DFT results

With r²SCAN+U, we obtain for Sr2Fe2O5 (space group Ima2) a rigidity modulus of 57.2 GPa, a modulus of elasticity in tension of 149 GPa, a Poisson ratio of 0.31, a density of 4.98 g/cc, a bulk modulus B of 128 GPa and a universal elastic anisotropy index of 0.25. With r2SCAN, we obtain for Sc6Ru7Ga16 (space group Fm-3m, #225) a rigidity modulus of 60.9 GPa, a modulus of elasticity in tension of 158 GPa, a Poisson ratio of 0.30, a density of 7.42 g/cc, a bulk modulus B of 132 GPa and a universal elastic anisotropy index of 1.9.